(001)-oriented ScSiCl surface in P4/nmm, no. 129 by r²SCAN+rVV10 => work function φ 3.29 eV